First-principles data

Within r2SCAN, an O atom (bonded to 3 In and 1 Zn; 3.91 Å from the defect) at an O vacancy holding one H (charge +1; as H on metal; the missing O was bonded to 4 In; nearest metals In at 2.2 Å, In at 2.3 Å, In at 2.5 Å, In at 2.5 Å and Ga at 3.5 Å) in amorphous InGaZnO4 with a low mass density of 5.53 g cm⁻³ (remark: such values missed their lab check; a learned potential made the glass) is found to have an electric quadrupole coupling constant C_Q of the O-17 nucleus of -2.32 MHz and an EFG asymmetry parameter η of 0.50.